First-principles data

formula, space group, system, functional, result
Ag4Br2I5Cl, Cm, -, HSE06+D3(BJ), theoretical energy gap 0.00 eV
NiCu2Sn2, P-6m2, -, PBEsol, average volume per atom 16.0 Å³ per atom
AgMgZnGaS4, I-4, -, SevenNet-0 (machine-learned potential), aggregate shear-wave velocity V_S 2.334 km/s; Debye temperature (elastic) 279.0 K
ordered Sr2Si0.5Ge0.5O4, F222, "+2.25% shear, axes [100] and [001]", B3LYP, theoretical E_g^dir 5.677 eV; energy relative to the unstrained structure 0.866 meV/atom; shearing stress 0.770 GPa